Formula & Symmetry & Theory & Intensity reflection coefficient at 450 nm [%] & Intensity reflection coefficient at 550 nm [%] & Intensity reflection coefficient at 633 nm [%] & Intensity reflection coefficient at 650 nm [%] \\
\hline
MgAg9Al2 & P4/mmm, No. 123 & r²SCAN & 54 & 75 & 81 & 82 \\
BaCu5Au7 & Imm2 & r²SCAN & 52 & 60 & 65 & 66 \\
YbHg & Pm-3m, No. 221 & r²SCAN & 58 & 54 & 61 & 62 \\
Pd4BiAs & P21/m, No. 11 & r²SCAN & 52 & 55 & 58 & 58 \\
Y8AsP3Te3 & R-3m & r2SCAN+rVV10 & 30 & 24 & 24 & 24 \\
MgFe2RuC & P4/mmm, No. 123 & r²SCAN & 46 & 47 & 46 & 46 \\
Ba2AlGe3 & Fmmm, No. 69 & r²SCAN & 39 & 43 & 34 & 33 \\
SrRh4Sb12 & Im-3, No. 204 & r²SCAN & 58 & 56 & 53 & 54 \\
Mg3Au4Al2 & C2/m, No. 12 & r²SCAN & 66 & 65 & 70 & 72 \\
VNiGa2 & P4/mmm & r²SCAN & 49 & 60 & 59 & 59 \\
Ba2In3Al5 & P-4m2, No. 115 & r²SCAN & 65 & 62 & 61 & 61 \\
LaScAl2 & P4/mmm & r²SCAN & 61 & 57 & 62 & 61 \\
ScTiAl2 & P4/mmm & r²SCAN & 47 & 52 & 53 & 53 \\
Ca3Rh2As3 & Cmcm, No. 63 & r²SCAN & 31 & 43 & 47 & 47 \\
Ta2Nb3Mo & Cmmm & r²SCAN & 55 & 54 & 55 & 55 \\
Sr4Pt3Cu & Pmm2, No. 25 & r²SCAN & 44 & 41 & 41 & 42 \\